Computed values

When a 6-layer stack of BN in Ab Bc Ab Bc Ca Bc stacking (stacking notation starts at the bottom, capitals mark anions) is calculated with LDA (remark: not checked against measurements; the LDA lacks long-range dispersion), the areal binding energy per interlayer interface is 10.29 meV Å⁻².
We ran GGA-PBEsol on the band of the Hf-O stretch of OH bonded to two Hf (the lower in wavenumber of 2 such; one mode per cell) at the reacting site after the step O-H* + HfBr4 → O-HfBr3* + HBr on hydroxylated monoclinic HfO₂(-111) with terminal and bridging OH densities of 2.3 and 2.3 nm⁻² respectively (in-plane cell area of 1.3 nm²) (remark: not checked against measurements; the product may have lower forms; less sure, as it couples to atoms that were held) and found that its surface-normal component of the infrared intensity per cell is 3.6 km/mol.
We ran r2SCAN+rVV10 on r2SCAN geometries on an extra Rh atom in low-density amorphous SiO₂ (net charge -1, Fermi energy at midgap, cell average over ground-state sites) (remark: not checked against measurements; the glass is a bond-switching model) and found that its heat of solution relative to bulk Rh is 5.36 eV and its solution energy relative to an isolated Rh atom is -0.43 eV.
When one Zr atom on free-standing graphene with a divacancy rebuilt as three pentagons and three heptagons is calculated with RPBE on r2SCAN+rVV10 geometries (remark: the same calculation in r2SCAN+rVV10 missed its lab check), the energy at the top of the pass-through barrier, relative to the atom far from the sheet is 0.49 eV and the saddle-point energy for permeation through the sheet, relative to an adatom on the pristine sheet is 1.88 eV.